WC gives sinoite (disilicon dinitride oxide) an electron effective mass of 0.51 m0.